DFT results

At the MACE-MPA-0 (machine-learned potential) level, Ag4In4TeSe7 [P1] shows a formation energy of -0.39 eV/atom.

According to PET-MAD-S 1.6 (machine-learned potential), tetragonal LaPtInGa2 [P4/nmm] has a formation energy of -0.87 eV/atom.

Experimentally, Bi2Te3 (rhombohedral, R-3m) has a formation enthalpy of -18.7 kcal/mol (298 K). At the DFT (LDA) level, orthorhombic Bi2Te3 [Pnma] (remark: doubtful: it includes the strain energy of another functional's geometry) shows a formation energy of -0.15 eV/atom.

According to mBEEF, trigonal Ti3Ta4NbC4 [P3m1] (remark: doubtful: it includes the strain energy of another functional's geometry) has a formation energy of -0.62 eV/atom.

At the DFT-r2SCAN level, cubic Cs2ScAgF6 [Fm-3m] shows a formation energy of -3.22 eV/atom.

According to DFT-PBEsol, monoclinic CaZnAs [C2/m] has a formation energy of -0.76 eV/atom.

At the DFT-PBEsol level, Co21NiPt2 [Immm] shows a formation energy of 0.01 eV/atom.

According to N12, orthorhombic Zr3GeSi [Cmmm] has a formation energy of -1.06 eV/atom.

At the DFT-PBEsol level, Ra2GeO4 [I4/mmm] shows a formation energy of -2.31 eV/atom.

At the SevenNet-0 (machine-learned potential) level, rhombohedral CaLaPTe [R3m] shows a formation energy of -1.60 eV/atom.

At the BEEF-vdW level, trigonal BaIrPdO6 [P312] (remark: doubtful: it includes the strain energy of another functional's geometry) shows a formation energy of -1.13 eV/atom.

According to DFT-HSE06, Y2ZrN3 [P-3m1] (remark: doubtful: it includes the strain energy of another functional's geometry) has a formation energy of -1.85 eV/atom.